Formula	Symmetry	Case	Method	Theoretical electronic band gap [eV]
CdMgS2	R3m, #160	(0001)-plane biaxial strain: +1.5%, cell clamped out of plane	mBEEF	2.67